DFT results

Within r2SCAN+rVV10, the reaction O-[C4H12NSi]* + MoF6 → O-MoF5* + [C4H12NSi]F at a full inhibitor layer of bis(dimethylamino)dimethylsilane (bound by SiMe2(NMe2)2 + H* → SiC4H12N* + C2H7N; 2.1 per nm²), less one molecule per cell, on a-SiO2 slab with 4.1 surface OH per nm² (1.45 nm² cell) (remark: its electronic state is in doubt; one patch of a glass that a learned potential made; the reference layer relaxed to a lower form; the slab has a lower form) is found to have a Bader charge of the reacting O atom at the transition state of -1.52 e, a Bader charge of the reacting Si atom at the transition state of 3.09 e, a Bader charge of the reacting Mo atom at the transition state of 3.13 e and a Bader charge of the reacting F atom at the transition state of -0.74 e.